{"compound": "Re(0001) with 3.8×10¹⁴ cm⁻² F adsorbed on the terrace", "system": "etch step *ReF2 + *F → ReF3(g) (the Re is an adatom, and takes F from the terrace), 1.05 nm² cell", "method": "r²SCAN+rVV10", "remark": "not checked against measurements; the open-shell product is less sure", "reaction energy (to the separated products) [eV]": 5.17}
{"compound": "Cl-covered Ru(0001) at a coverage of 7.9 Cl atoms/nm², starting from the clean surface", "system": "reaction HCl(g) → Cl(surface) + 1/2 H2(g), 0.76 nm² cell", "method": "rev-vdW-DF2//r²SCAN+rVV10", "remark": "r2SCAN+rVV10 missed its lab check", "mean reaction energy (from zero up to this coverage) [eV]": -1.37}
{"compound": "bare Cu(111)", "system": "(cyclopentadienyl)tris(dimethylamido)hafnium adsorbed on a full inhibitor layer of methanethiol (bound by MeSH → CH3S* + ½ H2; 6.1 per nm²), less one molecule per cell,, 1.48 nm² cell, gas at 10 Pa", "method": "transition-state theory on rev-vdW-DF2//r²SCAN+rVV10", "remark": "not checked against measurements; with estimated vibrations", "log10 of the equilibrium fractional coverage by the intact molecule, ignoring reactions (250 °C)": -8.8}
{"compound": "gaseous HfH2", "system": "name: hafnium dihydride", "method": "ωB97M-V//ωB97X-D3(BJ)", "remark": "spin-contaminated", "electronic energy of the triplet relative to the singlet [eV]": 0.33}